First-principles data

Formula	Space group	Functional	Result
Ca3MgAl	Cmcm	DFT (r2SCAN)	average Bader charge of Ca 1.17 e; average Bader charge of Mg -1.08 e; average Bader charge of Al -2.43 e
KPbBiCl6	P-31c	r2SCAN+rVV10	average Bader charge of K 0.87 e; average Bader charge of Pb 1.35 e; average Bader charge of Bi 1.77 e; average Bader charge of Cl -0.66 e
LiIrGa2	Fm-3m	DFT (r2SCAN)	average Bader charge of Li 0.85 e; average Bader charge of Ir -1.64 e; average Bader charge of Ga 0.39 e
K2EuF5	Pnma	DFT (r2SCAN)	average Bader charge of K 0.89 e; average Bader charge of Eu 2.28 e; average Bader charge of F -0.81 e
Mg2PtSn2	C2/m	DFT (r2SCAN)	average Bader charge of Mg 1.57 e; average Bader charge of Pt -2.26 e; average Bader charge of Sn -0.43 e
V8Ga	I4/mmm	DFT (r2SCAN)	average Bader charge of V 0.13 e; average Bader charge of Ga -1.02 e
LaPdGa3	I-4m2	DFT (r2SCAN)	average Bader charge of La 1.51 e; average Bader charge of Pd -0.86 e; average Bader charge of Ga -0.21 e
C18F16	P-1	r2SCAN+rVV10	average Bader charge of C 0.59 e; average Bader charge of F -0.66 e
Mn4Ni15Sb	P4/mmm	DFT (r2SCAN)	average Bader charge of Mn 0.68 e; average Bader charge of Ni -0.20 e; average Bader charge of Sb 0.32 e
C19H10O3	P-1	r2SCAN+rVV10	average Bader charge of C 0.15 e; average Bader charge of H 0.08 e; average Bader charge of O -1.18 e
Ce3W2N6	I4/mmm	DFT (r2SCAN)	average Bader charge of Ce 1.86 e; average Bader charge of W 2.04 e; average Bader charge of N -1.61 e
TlBaZnBr5	C2/c	r2SCAN+rVV10	average Bader charge of Tl 0.73 e; average Bader charge of Ba 1.57 e; average Bader charge of Zn 1.04 e; average Bader charge of Br -0.67 e
VMnRu	I4mm	DFT (r2SCAN)	average Bader charge of V 0.89 e; average Bader charge of Mn 0.21 e; average Bader charge of Ru -1.10 e
NbGaSb	P4/nmm	DFT (r2SCAN)	average Bader charge of Nb 0.90 e; average Bader charge of Ga -0.32 e; average Bader charge of Sb -0.58 e
Sc5Mg2Co2Pd	P4/mbm	DFT (r2SCAN)	average Bader charge of Sc 1.31 e; average Bader charge of Mg 0.64 e; average Bader charge of Co -2.86 e; average Bader charge of Pd -2.12 e
K2AcPu3O12	C2/m	r2SCAN+U	average Bader charge of K 0.91 e; average Bader charge of Ac 2.36 e; average Bader charge of Pu 2.72 e; average Bader charge of O -1.03 e